Calculated properties

1. ordered Cd0.5Zn0.5O [Cm], (010) surface plane, d_slab = 6.8 Å: MACE-MPA-0+D3(BJ) (machine-learned potential) surface formation energy 1.01 J m-2